Calculated properties

W2MoSi3Ge3 in C2 | PBE | enthalpy of formation: -0.1 eV atom⁻¹